Computed values

| crystal | case | method | remark | ¹⁷O quadrupolar coupling constant C_Q [MHz] |
|---|---|---|---|---|
| amorphous In-Ga-Zn oxide (In:Ga:Zn = 1:3:2) | O atom (bonded to 1 In and 3 Zn; 2.85 Å from the defect) at an O vacancy (charge +2; the missing O was bonded to 1 In, 1 Ga and 1 Zn; nearest metals In at 2.4 Å, Zn at 2.4 Å, Ga at 3.2 Å, Ga at 3.3 Å and In at 3.4 Å) | LAK on r2SCAN geometries | such values missed their lab check; a learned potential made the glass; includes a lasting rearrangement of the glass; the sign means little, as η is near 1 | 1.60 |